Calculated properties

Al1 Ga1 In1 Se3 [Cm] | HSE06+D3 | energy of mixing from InGa2Se3 and InAl2Se3 in the C2/m structure -3.390 meV/atom